Calculated properties

At the r2SCAN meta-GGA level, the neutral point defect Ga_{As} (site 3 of 6) in GaIn6PAs6 (P1) (42-atom cell) shows a computed HOMO-LUMO energy gap ΔEHL of 0.000 eV.
At the HSE06 hybrid DFT level, the neutral point defect V_{Se} (site 4 of 4) in Sn2Pb5Se7 (Immm) (28-atom cell) shows a computed HOMO-LUMO energy gap ΔEHL of 0.067 eV.